We ran LAK on r2SCAN geometries on an In atom (bonded to 5 O; to 6 O without the defect; 2.61 Å from the defect) at an O vacancy (charge +2; the missing O was bonded to 3 In and 1 Zn; nearest metals Zn at 2.0 Å, In at 2.2 Å, In at 2.6 Å, Zn at 2.8 Å and In at 3.2 Å) in amorphous InGaZnO_x (In/Ga/Zn molar ratio 2/1/2) (remark: such values missed their lab check, which had only other elements; a learned potential made the glass) and found that its ¹¹⁵In NMR quadrupolar coupling parameter C_Q is -249 MHz.

When the product complex of the gas-phase reaction Hf(CH3)2Cp2 + SiH(NH2)3 → HfH(CH3)2Cp + Si(NH2)3(cyclo[CHCHCHCHCH]) (singlet; second reactant: a molecular model of a hydride on nitride; surface modeled: silicon nitride) is calculated with ωB97X-D3(BJ), the molar entropy at 298 K and 1 bar referenced to the isolated reactants is -181.3 J/(mol K), the internuclear distance R(Hf–Si) of the additional bond between the two reactant fragments is 3.07 Å, the Mayer bond order of the additional Hf–Si bond between the two reactants is 0.16, the length of the shorter additional bond between the reactants (Hf-N) is 2.43 Å, the Mayer bond order of the shorter additional Hf-N bond between the two reactants is 0.34 and the Hf···N separation in the longer of the additional bonds joining the reactants is 2.49 Å.

We ran PBEsol on r2SCAN geometries on N on O's site (1.6 Å into the amorphous HfO2 from the electrode's outer plane; nearest its centre are N at 0.0 Å, Al at 1.8 Å and Hf at 2.0 Å) in a stack of amorphous HfO2 between Ti3AlC(001) electrodes (remark: atoms' shifts narrowly missed their lab check; one small model of the interface; the stack's own moments are left out) and found that its change in initial-state O 1s binding energy caused by the defect at one atom 2.9 Å from its centre is -0.05 eV, its change in initial-state O 1s binding energy caused by the defect at one atom 3.0 Å from its centre is -0.04 eV, its average initial-state O 1s BE shift due to the defect for 2 atoms 3.2 Å from its center is -0.09 eV, its change in initial-state O 1s binding energy caused by the defect at one atom 3.4 Å from its centre is -0.11 eV, its change in initial-state Ti 2p binding energy caused by the defect at one atom 3.5 Å from its centre is 0.02 eV and its change in initial-state Hf 4f binding energy caused by the defect at one atom 3.7 Å from its centre is -0.02 eV.

When a surface O atom (bonded to 2 Zr, and to Ge of the adsorbate; 0.1 Å above the adsorbate-free surface's top heavy atom) beside reacted GeCl4 (split into Cl3Ge (on O and Zr) and Cl (on Zr)) on pristine monoclinic ZrO₂(-111) (adsorbed at a surface density of 0.75 × 10¹⁴ per cm²) is calculated with HSE06 ΔSCF on r2SCAN+rVV10 geometries (remark: its lab check passed, but had no case like this; other products may be lower), the O 1s BE (vs. E_vac of the adsorbate-free surface, one-point calibration to experiment) is 536.54 eV and the O 1s chemical shift referenced to the substrate's own O 1s line is 1.36 eV.

When the reaction SiH3N(CH3)2* → SiH2N(CH3)2* + H* on Ni/Si-terminated NiSi(010) (axes b < a < c) is calculated with rev-vdW-DF2 (remark: this method missed its lab check), the transition-state energy relative to the adsorbed reactant is 0.03 eV and the energy of the activated complex relative to the reactant in the gas phase is -1.68 eV.

We ran HSE06 ΔSCF on r2SCAN+rVV10 geometries on an N atom (bonded to 2 C and Sn; one of 3 alike) of intact adsorbed Sn(NMe2)4 on F/Si(100)-(2×1) (1 ML, one F per dimer atom) (adsorbed at a surface density of 0.85 × 10¹⁴ per cm²) (remark: its lab check passed, but had no case like this; at best metastable, as a reacted form is lower) and found that its N 1s BE (vs. E_vac of the adsorbate-free surface, one-point calibration to experiment) is 404.51 eV.

When thermally activated (plasma-free) ALD of Mo₅Si₃ on Mo₅Si₃(110) with Si termination, half-cycles in the order Mo(CO)₆, SiH₃Cl (doses: 10 Pa for 2 s then 100 Pa for 10 s, with 5 s purges) is calculated with a mean-field microkinetic model on optB88-vdW//rev-vdW-DF2 (worse than guessing on published processes) (remark: this model missed its lab check; growth from the precursor alone may be false; the model has no sink for the precursor's carbon, so any that stays limits growth; some by-products' volatility is assumed; no growth of Mo5Si3, with solid C favoured; that may be false, as this functional puts deposition too far uphill), the net growth per cycle (GPC) of Mo at 100 °C is 0.00 atoms/nm² and the net growth per cycle (GPC) of Si at 100 °C is 0.00 atoms/nm².

We ran RPBE on Ni substituting for Ir at the Σ5 (310)[001] symmetric tilt grain boundary in CsCl-type IrAl (one solute atom per 0.85 nm²) (remark: not checked against measurements) and found that its Rice-Wang change in cleavage work per impurity atom (negative when embrittling), impurity at its minimum-energy site on either cleaved surface is -0.04 eV.